DFT results

HSE06 hybrid DFT predicts that vacant O site near the boundary between non-crystalline HfO2 and non-crystalline In3GaZn2O8 (1.7 Å from interface 1 in a-In3GaZn2O8, coordinated by 1 Ga, 2 In and 1 Zn) (remark: one site in one model) has a net spin moment of the cell at charge 0 of 0.00 Bohr magnetons and a minimum cross-vacancy Ga-Zn distance, q = 0 of 2.78 angstrom. HSE06 hybrid DFT gives intralayer S interstitial in free-standing monolayer 2H-WS2 (remark: the same atoms are lower as another defect; the spin is unsure; such sites, shapes and spins missed their lab check) a total spin magnetisation (q = -1) of 3 Bohr magnetons. HSE06 hybrid DFT predicts that a near-interfacial (V_In + 3 H) defect in the a-Al2O3/bixbyite In2O3(001) heterostructure (in bixbyite In2O3, 3.7 Å from interface 1) (remark: one site in one model) has a net spin moment of the cell at charge 0 of 0.00 Bohr magnetons. HSE06 hybrid DFT predicts that an O vacancy near the interface of SiO2 on Si0.75Ge0.25(001) strained to Si (0.2 Å into the Si0.75Ge0.25 from interface 2, at a site bonded to 2 Si) (remark: one site in one model; a charge may be bound only by the small cell) has a net spin moment of the cell at charge +1 of 1 Bohr magnetons, a minimum silicon–silicon separation across the vacancy in the +1 charge state of 3.58 angstrom and a largest Hirshfeld-projected spin on any one atom, an Si atom, charge state +1 of 0.28 Bohr magnetons.